Computed values

Q: What does DFT (LDA) give for a freestanding sheet of P-AuBr (number of layers: 3)?
A: The conduction-band effective mass is 0.74 m_0.

Q: What does PBE+D3(BJ) give for a freestanding sheet of ordered Sn0.75Ge0.25S2 [P2/m] (1 monolayer)?
A: The conduction-band effective mass is 0.40 m_0.